Computed values

ScMnCo4 (space group F-43m, #216) | PBEsol | magnetization M: 1.51 μB/atom
Ag3Cd2BiO6 (space group C2/m), -3% biaxial strain in the (010) plane, other dimensions held | MACE-MPA-0 (machine-learned potential) | total energy per atom referenced to zero strain: 22.43 meV atom⁻¹ | mean in-plane stress σ∥ (positive = tensile): -7.693 GPa
CaLaPdAu (space group Amm2) | PBEsol | enthalpy of formation: -0.77 eV/atom
AuAg3 (space group I4/mmm, #139), (001) biaxial strain, ε = -3% | r2SCAN | cell volume per atom: 17.0 Å^3/atom